First-principles data

1. wurtzite BeO (P63mc), interstitial As: DFT-r2SCAN (remark: the guest may have taken a host atom's site; this charge state isn't settled) distance from the As atom to its nearest neighbour, Be (charge -3) 1.98 Å